First-principles data

r²SCAN run on H_i defect in amorphous Ga-Zn oxide, cation ratio Ga:Zn = 1:2, q = -1, d(H–Zn) = 1.70 Å, d(H–Ga) = 1.72 Å, d_min(H···O) = 2.50 Å (remark: a learned potential made the glass; this method's wavenumbers just missed their lab check) finished: highest harmonic vibrational frequency of H = 1568 cm^-1, Bader charge on H = -0.47 e
r²SCAN run on single H trapped in an O vacancy in amorphous In2O3 (150-atom models), q = +1, H bound to 3 In at 1.78/2.11/2.40 Å, closest H···O contact 2.57 Å (remark: a learned potential made the glass; this method's wavenumbers just missed their lab check) finished: highest harmonic vibrational frequency of H = 1660 cm^-1, Bader charge on H = -0.45 e
r²SCAN run on interstitial H in amorphous In-Sn oxide (In:Sn = 9:1), charge -1, with H bonded to In at 1.91 Å, In at 2.13 Å, and 2.76 Å from the nearest O (remark: a learned potential made the glass; this method's wavenumbers just missed their lab check) finished: highest harmonic vibrational frequency of H = 1199 cm^-1, Bader charge on H = -0.47 e